{"formula": "Cr2MoFe", "sg": "Fm-3m", "xc": "r2SCAN-L", "remark": "not the ground state", "electronic DOS in a window of about ±0.2 eV centered on the Fermi energy [states/eV per atom]": 1.057, "spin polarization P close to the Fermi level [%]": 56.50, "max. atomic spin moment ms [μ_B]": 0.889}
{"formula": "SrMgZn2Si2", "sg": "P-3m1", "xc": "HSE06", "atomic volume [Å3/atom]": 20.4}